Simulation summary

[r2SCAN] Zr2Co2Al(100) surface (Immm), 8.0-Å-thick slab: mean NN distance = 2.464 Å, height difference between the highest and lowest nuclei in the film = 6.307 Å, closest atom–atom distance = 2.291 Å
[HSE06] CsAuSe2S(001) surface (C2/c), 14.1-Å-thick slab: calculated smallest valence-to-conduction band gap at the same k-point = 2.652 eV